{"compound": "MgY2Ag", "space_group": "Fm-3m", "method": "DFT (LDA)", "density of states within about 0.2 eV of the Fermi level [states/eV per atom]": 1.166, "mean Fermi velocity [10⁵ m/s]": 2.555, "shear modulus (Hill average) [GPa]": 24.75, "Young's modulus (Hill average) [GPa]": 65.64, "elastic constant C11 [GPa]": 81.38, "elastic constant C12 [GPa]": 53.72}
{"compound": "NiCu2Zn3", "space_group": "P4/mmm", "method": "DFT (r2SCAN)", "volume [Å³ per atom]": 12}